Computed values

formula, symmetry, case, theory, remark, result
RuSi, Pm-3m, "dissolved Mn, rich limits set by the pure elements or spontaneous vacancies, ignoring other compounds", PBEsol on r2SCAN geometries, not checked against measurements, "activation energy for interstitial diffusion at equilibrium under Ru-rich conditions, referenced to the most stable site 6.42 eV; activation energy for interstitial diffusion at equilibrium under Si-rich conditions, referenced to the most stable site 7.35 eV"
"Si(100)-(2×1), with one H on each dimer atom", -, "gain peak (mostly the O-C stretch of CH3 bonded to O) in the infrared difference spectrum (after less before, reacting groups only, field normal to the surface, 20 cm-1 line width) of the step Si-H* + Hf(OMe)4 → Si-Hf(OMe)3* + MeOH, 1.2 nm² cell", r2SCAN+rVV10, not checked against measurements; the product may have lower forms, "gain in integrated IR intensity per cell, taken as that of one line of matching height 100 km/mol"